Computed values

With RPBE, we obtain for a (001)-oriented Nb2Se surface (C2/m) an E_ads(H) from RPBE of -0.10 eV, an E_ads of OH (RPBE) of -0.53 eV and a RPBE adsorption energy difference ΔE_H − ΔE_OH of 0.43 eV.
With RPBE, we obtain for a (100)-oriented Fe3Co surface (P4/mmm) an E_ads(H) from RPBE of -0.54 eV.
With RPBE, we obtain for the (101) surface of VMn3P4 (Pm) an E_ads(H) from RPBE of -0.14 eV, an E_ads(Cl) from RPBE of -0.52 eV and a hydrogen adsorption energy minus chlorine adsorption energy calculated with the RPBE functional of 0.38 eV.
With RPBE, we obtain for a (001)-oriented Ti2SiAs3 surface (P-4m2) (slab: large) an E_ads(H) from RPBE of -0.24 eV, an E_ads of OH (RPBE) of 0.25 eV and a RPBE adsorption energy difference ΔE_H − ΔE_OH of -0.49 eV.
Calculations on a (10-10)-oriented Sc5MgGa3 surface (P6_3/mcm) with RPBE yield an E_ads(H) from RPBE of -1.20 eV, an E_ads of OH (RPBE) of -2.71 eV and a RPBE adsorption energy difference ΔE_H − ΔE_OH of 1.51 eV.
Calculations on a (110)-oriented RhGa5 surface (I4/mcm) with RPBE yield an E_ads(H) from RPBE of 0.02 eV.
With RPBE, we obtain for the (0001) surface of Li4Mg (R-3m) an E_ads(H) from RPBE of -0.49 eV.
Calculations on a (110)-oriented tetragonal Fe3B surface (I-4) with RPBE yield an E_ads(H) from RPBE of 0.02 eV, an E_ads(S) from RPBE of -1.50 eV and a hydrogen adsorption energy minus sulfur adsorption energy calculated with the RPBE functional of 1.53 eV.
With RPBE, we obtain for ScHf5N3 (C2/m) an E_ads(H) from RPBE of -1.20 eV.
Calculations on a (010)-oriented WRu6Al5 surface (Cmmm) with RPBE yield an E_ads(H) from RPBE of -0.48 eV, an E_ads(S) from RPBE of -1.635 eV and a hydrogen adsorption energy minus sulfur adsorption energy calculated with the RPBE functional of 1.16 eV.
With RPBE, we obtain for a (0001)-oriented Co2Ir3 surface (R-3m) (slab: large) an E_ads(H) from RPBE of -0.202 eV.
With RPBE, we obtain for the (112) surface of BaPdIn2Sn (I4mm) an E_ads(H) from RPBE of 0.03 eV, an E_ads of OH (RPBE) of -0.48 eV and a RPBE adsorption energy difference ΔE_H − ΔE_OH of 0.51 eV.
Calculations on the (10-11) surface of YCo3B2 (P6/mmm) with RPBE yield an E_ads(H) from RPBE of -0.77 eV.
With RPBE, we obtain for a (001)-oriented NdRe2Si2B surface (P4/mmm) an E_ads(H) from RPBE of -0.28 eV.
Calculations on a (211)-oriented Nb4NiGa surface (P4/mcc) with RPBE yield an E_ads(H) from RPBE of -0.84 eV.
Calculations on a (121)-oriented Hf3Cu4Si4 surface (Immm) with RPBE yield an E_ads(H) from RPBE of -0.27 eV.